First-principles data

When trigonal Al2SeO6 [#162] is calculated with DFT-r2SCAN, the bulk modulus is 251 GPa.

We ran Boltzmann equation in PBEsol on cubic GaN (temperature: 300, grain: 20) and found that its mean κL at 300 K (BTE, PBEsol) is 215.42 W/(m K), its PBEsol Boltzmann-transport lattice thermal conductivity κl along the lowest-κ direction at 300 K is 215.42 W/(m K), its PBEsol-BTE phonon thermal conductivity anisotropy factor (maximum/minimum) at T = 300 K is 1.00, its average fractional linewidth Γ/ω at T = 300 K from the phonon BTE with PBEsol force constants is 0.16 %, its coherence fraction κC/κL at 300 K (PBEsol, BTE) is 0.56 % and its κl,avg (300 K, grain size 20 nm, BTE/PBEsol) is 21.76 W/(m K). In experiments on GaN (P63mc), the thermal conductivity is 2 W/(cm K) (300 K).